Computed values

## Hf4Ta5C6 in Cm, no. 8
GGA-PBEsol results
formation energy from the elements: -0.80 eV per atom

## rhombohedral perovskite BaCeO3
r2SCAN meta-GGA results
formation energy from the elements: -3.42 eV per atom
experimental value: BaCeO3 (Pnma): formation enthalpy -1686.5 kJ/mol (298.15 K, calorimetry)

## TlSn2TeSe2 in Imm2
r2SCAN meta-GGA results
formation energy from the elements: -0.35 eV per atom

## LiNiAsO4 in Imma
r²SCAN+U results
formation energy from the elements: -1.70 eV per atom

## PtBi6Te2 in P-3m1
r²SCAN+D4 results
formation energy from the elements: -0.07 eV per atom

## ZnInAl3As4Se in P1, no. 1
HSE06 hybrid DFT results
formation energy from the elements: -0.60 eV per atom

## MgIn2SnAs4 in I-42m, no. 121
r²SCAN+rVV10 results
formation energy from the elements: -0.38 eV per atom

## CdRe2O8 in P-3m1
r²SCAN+rVV10 results
formation energy from the elements: -1.71 eV per atom